Simulation summary

Formula	Space group	Case	experiment	Method	Remark	Surface energy σ [J m-2]
CoNiGe2	Pmn21	(010) surface, 16.0 Å film	-	RPBE	doubtful: it includes the strain energy of another functional's geometry	1.85
hcp Pb	P63/mmc	(10-10) surface, 9.0 Å film	Pb (Fm-3m): mean surface energy = 0.61 J/m²	rev-vdW-DF2	-	0.49
C5 Hf1 Si4	I-4	(100)-oriented surface, 7.1 Å slab	-	DFT (PBEsol)	-	3.61
titanium(III) nitride	-	(001)-oriented surface, 6.4 Å slab	-	DFT (PBE)	-	1.22
In4GaAs2Sb3	Cm	(010) surface, 4.4 Å film	-	PBEsol+D3	doubtful: it includes the strain energy of another functional's geometry	0.54
Co2Cu	P2/m	(001) surface, 6.1 Å film	-	DFT (PBEsol)	-	1.98
MgZnO2	C2/m	(010) surface, 6.1 Å film	-	DFT (PBE)	-	1.62
Al1 F5 Fe1	Immm	(100)-oriented surface, 3.6 Å slab	-	vdW-DF-C09	doubtful: it includes the strain energy of another functional's geometry	0.74
magnesium monoxide	-	(001)-oriented surface, 6.4 Å slab	surface energy = 1.2 J/m² (rock-salt, (001) face)	DFT (PBE)	-	0.90
HPbOBr	Pnma	(100) surface, 3.6 Å film	-	PET-OMat-S (machine-learned potential)	-	0.22
Ba2ScTaS6	R-3	(11-20) surface, 3.5 Å film	-	PET-OMAD-S (machine-learned potential)	-	0.78
α-cristobalite GeO2	P41212	(001) surface, 9.1 Å film	-	DFT (PBE)	-	1.36
Ag4 O4 W1	I4/mmm	(001)-oriented surface, 9.7 Å slab	-	DFT (PBEsol)	doubtful: it includes the strain energy of another functional's geometry	0.30
zuktamrurite (iron diphosphide)	-	(010)-oriented surface, 16.8 Å slab	-	PET-OMat-S (machine-learned potential)	-	1.68
2H-LiNbS2	-	(10-10)-oriented surface, 14.4 Å slab	-	revPBE	doubtful: it includes the strain energy of another functional's geometry	1.27
elemental tantalum	Im-3m	(001)-oriented surface, 11.5 Å slab	Ta (Im-3m): mean surface energy = 2.5 J/m² (solid at melting point)	PET-OMat-S (machine-learned potential)	-	2.51
B1 scandium(III) nitride	-	(001)-oriented surface, 17.9 Å slab	-	DFT (PBEsol)	-	1.35
Ag1 Al1 Co1	P3m1	(11-20)-oriented surface, 7.0 Å slab	-	MACE-MPA-0 (machine-learned potential)	-	1.11
HfSnS4	Imma	(110) surface, 7.7 Å film	-	DFT (PBE)	doubtful: it includes the strain energy of another functional's geometry	0.35
face-centered cubic actinium	-	(110)-oriented surface, 11.7 Å slab	-	DFT-LDA	doubtful: it includes the strain energy of another functional's geometry	0.80
Hg2AsI	R3m	(11-20) surface, 6.7 Å film	-	PET-OMAD-S (machine-learned potential)	-	0.09
B2 RuTi	Pm-3m	(110) surface, 10.9 Å film	-	DFT (PBE)	-	2.58
Al1 In1 O3	R3c	(11-20)-oriented surface, 7.7 Å slab	-	SevenNet-l3i5 (machine-learned potential)	-	1.17
GaAl2PAs2	I-4m2	(100) surface, 6.0 Å film	-	MACE-MPA-0 (machine-learned potential)	-	0.66
BSb	F-43m	(110) surface, 5.6 Å film	-	DFT (PBE)	-	1.21
lautite (CuAsS)	Pnma	(001) surface, 10.7 Å film	-	r2SCAN meta-GGA	doubtful: it includes the strain energy of another functional's geometry	1.06
monoclinic hafnium(IV) oxide	-	(001)-oriented surface, 7.9 Å slab	-	MACE-MPA-0 (machine-learned potential)	-	1.11
ScAlN2	R-3m	(10-10) surface, 5.3 Å film	-	RPBE	doubtful: it includes the strain energy of another functional's geometry	2.03
rutile titanium(IV) oxide	P42/mnm	(100)-oriented surface, 11.5 Å slab	TiO2 (rutile, P42/mnm): mean surface energy = 2.2 J/m² (anhydrous surface)	DFT (PBEsol)	-	0.85
KAg2SbTe4	I-42m	(100) surface, 18.3 Å film	-	DFT (PBEsol)	-	0.15
zirconium titanate	I-4m2	(100)-oriented surface, 3.9 Å slab	-	MACE-MPA-0 (machine-learned potential)	-	0.52
1H-CaAlSi	-	(11-20)-oriented surface, 6.3 Å slab	-	r2SCAN meta-GGA	doubtful: it includes the strain energy of another functional's geometry	1.11